Simulation summary

AcPdBr (P-3m1, no. 164) by r2SCAN+rVV10 -> CBM effective mass 2.90 m_e
Dy2NpN4 (Pbam) by r²SCAN -> CBM effective mass 1.30 m_e
KCaBr3 (Pnma, no. 62) by r2SCAN+rVV10 -> CBM effective mass 0.37 m_e
Rb3Mo2Cl9 (P63/mmc, no. 194) by r2SCAN+U+rVV10 -> CBM effective mass 3.20 m_e
Rb5AtCl4 (C2/m, no. 12) by r2SCAN+rVV10 -> CBM effective mass 0.40 m_e
C9H14CuF3O3S (P-1, no. 2) by r2SCAN+rVV10 -> CBM effective mass 9.80 m_e
GdBiOSe2 (P4/nmm) by r2SCAN+rVV10 -> CBM effective mass 0.20 m_e
AgGaSnS4 (I-4, no. 82) by r2SCAN+rVV10 -> CBM effective mass 0.27 m_e
Rb2NaHfOF5 (I4mm, no. 107) by r²SCAN -> CBM effective mass 0.52 m_e
Rb3Bi2NpTe6 (C2/m, no. 12) by r2SCAN+rVV10 -> CBM effective mass 0.65 m_e
MnGa2Cl8 (Pc, no. 7) by r2SCAN+U+rVV10 -> CBM effective mass 1.40 m_e
C18H16N2PtS2 (Cc, no. 9) by r2SCAN+rVV10 -> CBM effective mass 20.00 m_e
Rb3Ca2MgCl9 (P-3m1, no. 164) by r2SCAN+rVV10 -> CBM effective mass 0.42 m_e
NaTlZnF6 (P-31c, no. 163) by r²SCAN -> CBM effective mass 0.73 m_e
Ba2La2NiTe2O12 (R-3) by r2SCAN+U -> CBM effective mass 2.20 m_e
Na3HoEr2Te6 (C2/m) by r2SCAN+rVV10 -> CBM effective mass 0.45 m_e
Hf7ZrO16 (P-1) by r²SCAN -> CBM effective mass 1.80 m_e
PbCoBr4 (Cmcm, no. 63) by r2SCAN+U+rVV10 -> CBM effective mass 14.00 m_e
CoFeBrCl4 (C2/m, no. 12) by r2SCAN+U+rVV10 -> CBM effective mass 25.00 m_e
CuTa2O6 (P-1, no. 2) by r²SCAN -> CBM effective mass 6.90 m_e
Tl3Ce2NdS6 (C2/m, no. 12) by r2SCAN+rVV10 -> CBM effective mass 7.30 m_e
Ru(CO)6(BF4)2 (I4/m) by r2SCAN+rVV10 -> CBM effective mass 9.00 m_e
NaCaFeH6 (F-43m) by r²SCAN -> CBM effective mass 3.10 m_e
ordered Mg0.5Zn0.5Se (P-4m2, no. 115) by r2SCAN+rVV10 -> CBM effective mass 0.18 m_e
Fr3Cd2Cl7 (I4/mmm, no. 139) by r2SCAN+rVV10 -> CBM effective mass 0.47 m_e
Gd2IrO6 (P212121, no. 19) by r²SCAN -> CBM effective mass 21.00 m_e
C3H2O4 (P41212, no. 92) by r2SCAN+rVV10 -> CBM effective mass 13.00 m_e
Mg2(PO4)Cl (Pna21, no. 33) by r²SCAN -> CBM effective mass 0.44 m_e
Cs2TlGaF6 (Fm-3m, no. 225) by r²SCAN -> CBM effective mass 1.20 m_e
C8H5F (P21/c, no. 14) by r2SCAN+rVV10 -> CBM effective mass 3.90 m_e
TiVI6 (P-31m, no. 162) by r2SCAN+U+rVV10 -> CBM effective mass 2.60 m_e
RbFe2PdCl8 (C2/m) by r2SCAN+U+rVV10 -> CBM effective mass 7.20 m_e